According to TASK on r2SCAN geometries, InP (F-43m) with Ge on 3.7% of the P sites (7.3×10²⁰ cm⁻³) (periodic array of neutral dopants, at the undoped r2SCAN+rVV10 lattice, no spin-orbit coupling) (remark: not checked against measurements) has an unfolded spectral weight at the Fermi level of 66 %, a Ge character of the band at the Fermi surface of 16 % and a site-projected band weight at the Fermi surface (replaced atom, before doping) of 2.8 %.
According to LAK on r2SCAN geometries, c-Si (Fd-3m) at a substitutional In doping level of 2.3×10²⁰ cm⁻³ (atomic fraction 0.463%) (periodic array of neutral dopants, at the undoped r2SCAN lattice, no spin-orbit coupling) (remark: not checked against measurements) has an unfolded spectral weight at the Fermi level of 66 %, an In character of the band at the Fermi surface of 7.9 % and a site-projected band weight at the Fermi surface (replaced atom, before doping) of 0.5 %.
At the LAK on r2SCAN geometries level, Si (Fd-3m) with Te on 1.85% of the Si sites (9.2×10²⁰ cm⁻³) (periodic array of neutral dopants, at the undoped r2SCAN lattice, no spin-orbit coupling) (remark: not checked against measurements) shows an unfolded spectral weight at the Fermi level of 67 %, a Te character of the band at the Fermi surface of 15 % and a site-projected band weight at the Fermi surface (replaced atom, before doping) of 1.9 %.
According to TASK on r2SCAN+rVV10 geometries, 2H-phase MoTe₂ (P63/mmc) with 12.5% substitution of Nb for Mo (dopant density 1.6×10²¹ cm⁻³) (bulk layered crystal, periodic array of neutral dopants, at the undoped r2SCAN+rVV10 lattice, no spin-orbit coupling) (remark: not checked against measurements; the band is ill-defined at some k-points) has an unfolded spectral weight at the Fermi level of 70 %, a Nb character of the band at the Fermi surface of 11 % and a site-projected band weight at the Fermi surface (replaced atom, before doping) of 10 %.
At the HSE06 on r2SCAN geometries level, 4H-SiC:Al (P63mc, [Al] = 3.0×10²¹ cm⁻³, 6.25% of Si sites) (periodic array of neutral dopants, site beside 4 C (hexagonal), at the undoped r2SCAN lattice, site symmetry 3m, no spin-orbit coupling) (remark: not checked against measurements; another form is close in energy, and other methods may prefer it) shows an unfolded spectral weight at the Fermi level of 66 %, an Al character of the band at the Fermi surface of 7.4 % and a site-projected band weight at the Fermi surface (replaced atom, before doping) of 1.8 %.
At the LAK on r2SCAN geometries level, Zn-doped GaN (P63mc, 1.39% of Ga sites substituted, 6.1×10²⁰ cm⁻³) (periodic array of neutral dopants, at the undoped r2SCAN lattice, no spin-orbit coupling) (remark: not checked against measurements) shows an unfolded spectral weight at the Fermi level of 60 %, a Zn character of the band at the Fermi surface of 6.2 % and a site-projected band weight at the Fermi surface (replaced atom, before doping) of 0.3 %.
At the DFT (r2SCAN) level, Si₃Ge:In (P-4m2, 4.17% of Si sites, [In] = 1.5×10²¹ cm⁻³) (ordered alloy, periodic array of neutral dopants, site beside 2 Si and 2 Ge, at the undoped r2SCAN lattice, site symmetry mm2, no spin-orbit coupling) (remark: not checked against measurements; another form is close in energy, and other methods may prefer it) shows an unfolded spectral weight at the Fermi level of 64 %, an In character of the band at the Fermi surface of 12 % and a site-projected band weight at the Fermi surface (replaced atom, before doping) of 2.8 %.